Calculations on Ni<sub>6</sub>Pd<sub>2</sub>N (Fm-3m, cubic) with DFT (r2SCAN) yield a mean Ni spin magnetic moment including the spin polarization it induces of 0.61 μB and a mean Pd spin magnetic moment including the spin polarization it induces of 0.29 μB.
With DFT (r2SCAN), we obtain for V<sub>2</sub>AuSn (I4/mmm, tetragonal) a mean V spin magnetic moment including the spin polarization it induces of 2.16 μB.
Calculations on WOF<sub>3</sub> (P2<sub>1</sub>2<sub>1</sub>2<sub>1</sub>, orthorhombic) with r²SCAN+U yield a mean W spin magnetic moment including the spin polarization it induces of 1 μB.
Calculations on CsNa<sub>4</sub>Cu<sub>3</sub>Cl<sub>12</sub> (Im-3, cubic) with DFT (r2SCAN) yield a mean Cu spin magnetic moment including the spin polarization it induces of 0.67 μB.
With r²SCAN+U, we obtain for MgVP2O7 (P-1) a mean V spin magnetic moment including the spin polarization it induces of 3 μB.
With r²SCAN+U, we obtain for Li<sub>2</sub>TlCrF<sub>8</sub> (Cmmm, orthorhombic) a mean Cr spin magnetic moment including the spin polarization it induces of 3 μB.
With r²SCAN+U, we obtain for FeIn<sub>2</sub>AlO<sub>6</sub> (R3, rhombohedral) a mean Fe spin magnetic moment including the spin polarization it induces of 5 μB.
With r²SCAN+U, we obtain for NiHfTeO<sub>6</sub> (P-31c, trigonal) a mean Ni spin magnetic moment including the spin polarization it induces of 2 μB.
Calculations on La<sub>4</sub>CoAg (C2/c, monoclinic) with DFT (r2SCAN) yield a mean Co spin magnetic moment including the spin polarization it induces of 0.68 μB.
Calculations on MgCoIrAl (F-43m) with DFT (r2SCAN) yield a mean Co spin magnetic moment including the spin polarization it induces of 0.91 μB.
Calculations on RuOF<sub>2</sub> (Pca2<sub>1</sub>, orthorhombic) with r²SCAN+rVV10 yield a mean Ru spin magnetic moment including the spin polarization it induces of 2 μB.
Calculations on Lu<sub>2</sub>MnO<sub>2</sub>Se<sub>2</sub> (P-4m2, tetragonal) with DFT (r2SCAN) yield a mean Mn spin magnetic moment including the spin polarization it induces of 5 μB.
With r²SCAN+U, we obtain for NiV2O6 (Amm2) a mean Ni spin magnetic moment including the spin polarization it induces of 2 μB.
Calculations on quadruple perovskite CeCu3Cr4O12 with DFT (r2SCAN) yield a mean Cr spin magnetic moment including the spin polarization it induces of 1.75 μB.
With r²SCAN+U, we obtain for CaFeF5 (C2/c) a mean Fe spin magnetic moment including the spin polarization it induces of 5 μB.
Calculations on Ag<sub>2</sub>MgNiF<sub>6</sub> (Fm-3m, cubic) with r²SCAN+U yield a mean Ni spin magnetic moment including the spin polarization it induces of 2 μB.